Task: estimate the RPBE result for the (0001) surface of Au2Nb4N3 (R-3m) (slab: large).
Answer: hydrogen adsorption energy calculated with the RPBE functional 0.26 eV, *OH adsorption energy ΔE from RPBE 0.90 eV and relative adsorption energy E_ad(H) − E_ad(OH) at the RPBE level -0.64 eV

Task: estimate the RPBE result for a Ta7N9(203) slab (C2/m) (slab: large).
Answer: hydrogen adsorption energy calculated with the RPBE functional -0.25 eV

Q: What does RPBE give for the (010) surface of Pd6Cu2AsS (P2)?
A: The hydrogen adsorption energy calculated with the RPBE functional is -0.23 eV.

Task: estimate the RPBE result for a Zn8TeSe7(110) slab (F-43m).
Answer: hydrogen adsorption energy calculated with the RPBE functional 1.82 eV